Simulation summary

Interstitial Hf in diamond cubic Si (Fd-3m) (charge +1, spin 3/2, about Td symmetry, nucleus: Hf with 10 Si at 2.51 to 2.80 Å, part of the defect and with the most spin) was studied in PBEsol on HSE06 geometries, where its Voronoi spin population of the atom equals 0.503 electrons.
Within PBEsol on HSE06 geometries, manganese incorporated on the silicon sublattice in 4H-carborundum (P6_3mc) (4H polytype, charge -1, spin 2, on the quasi-cubic site of Si, about Cs symmetry, nucleus: Si with 4 C at 1.85 to 1.90 Å, 3.12 Å from the atom with the most spin, mean of 2 alike) is found to have a Voronoi spin population of the atom of 0.027 electrons.
A defect pair of tin incorporated on the silicon sublattice and boron incorporated on the silicon sublattice in alpha-quartz silicon(IV) oxide (charge 0, spin 1/2, about C1 symmetry, nucleus: O with 1 B at 1.50 Å and 1 Sn at 1.97 Å, with the most spin) was studied in r2SCAN on HSE06 geometries, where its Voronoi spin population of the atom equals 0.517 electrons.
Mn on Hf's site in monoclinic HfO2 (P21/c) (charge +2, spin 5/2, about C1 symmetry, nucleus: Hf with 7 O at 2.02 to 2.29 Å, 3.89 Å from the atom with the most spin) was studied in PBEsol on HSE06 geometries, where its Voronoi spin population of the atom equals -0.015 electrons.